formula; space group; system; experiment; method; result
Ba₂O(OH)₂; R3̄m, #166; -; -; r²SCAN; "ρ_calc 4.57 g/cc; E_compound − E_competing phases 47 meV per atom; atomization energy per atom 4.59 eV atom⁻¹"
Mn₈Ge; Fmmm, #69; -; -; r²SCAN; "ρ_calc 6.40 g/cc; E_compound − E_competing phases 28 meV per atom; atomization energy per atom 3.35 eV atom⁻¹; D(EF) 0.58 per eV per atom"
Ba2Bi2O2Te3; C2/m; -; -; r²SCAN+rVV10; "ρ_calc 6.82 g/cc; E_compound − E_competing phases -67 meV per atom; atomization energy per atom 4.11 eV atom⁻¹"
ScZrSb; I4/mmm, #139; non-spin-polarized; -; r²SCAN; "ρ_calc 6.37 g/cc; atomization energy per atom 4.83 eV atom⁻¹; D(EF) 0.656 per eV per atom"
LaMnB; P4/nmm, #129; -; -; r²SCAN; "ρ_calc 5.80 g/cc; E_compound − E_competing phases 74 meV per atom; atomization energy per atom 4.69 eV atom⁻¹; D(EF) 0.50 per eV per atom"
Ca6HfSe8; Fm-3m; -; -; r²SCAN+rVV10; "ρ_calc 4.34 g/cc; E_compound − E_competing phases 12 meV per atom; atomization energy per atom 4.94 eV atom⁻¹"
Sr₂Sc₂O₅; Ima2, #46; -; -; r²SCAN; "ρ_calc 4.28 g/cc; E_compound − E_competing phases 32 meV per atom; atomization energy per atom 6.34 eV atom⁻¹"
NiCd; Fd-3m; -; -; r²SCAN; "ρ_calc 9.33 g/cc; E_compound − E_competing phases 15 meV per atom; atomization energy per atom 2.87 eV atom⁻¹; D(EF) 0.60 per eV per atom"
CuTaO₃; R3̄c, #167; -; -; r²SCAN; "ρ_calc 8.83 g/cc; E_compound − E_competing phases 80 meV per atom; atomization energy per atom 6.28 eV atom⁻¹"
CaB₂C₆; Amm2, #38; -; -; r²SCAN; "ρ_calc 2.16 g/cc; E_compound − E_competing phases 49 meV per atom; atomization energy per atom 6.88 eV atom⁻¹"
C-type yttrium(III) oxide; -; -; density = 5 g/cm³ (cubic), cohesive energy = 7.257 eV per atom (heats of formation); r²SCAN; "ρ_calc 5.02 g/cc; atomization energy per atom 7.22 eV atom⁻¹"
KRuP; P4/nmm, #129; -; -; r²SCAN+rVV10; "ρ_calc 3.50 g/cc; E_compound − E_competing phases -51 meV per atom; atomization energy per atom 4.36 eV atom⁻¹; D(EF) 0.34 per eV per atom"
L12 scandium trialuminide; -; -; density = 3.032 g/cm³ (X-ray density); r²SCAN; "ρ_calc 3.06 g/cc; E_compound − E_competing phases -83 meV per atom; atomization energy per atom 4.18 eV atom⁻¹; D(EF) 0.30 per eV per atom"
Ga₂SbP; P4̄m2, #115; -; -; r²SCAN+rVV10; "ρ_calc 5.05 g/cc; atomization energy per atom 3.39 eV atom⁻¹"
rosiaite-type calcium metaantimonate; -; -; -; r²SCAN; "ρ_calc 5.23 g/cc; E_compound − E_competing phases -78 meV per atom; atomization energy per atom 4.76 eV atom⁻¹"
EuCu₃Fe₄O₁₂; Im3̄, #204; -; -; r²SCAN; "ρ_calc 6.46 g/cc; E_compound − E_competing phases -10 meV per atom; atomization energy per atom 4.84 eV atom⁻¹; D(EF) 0.32 per eV per atom"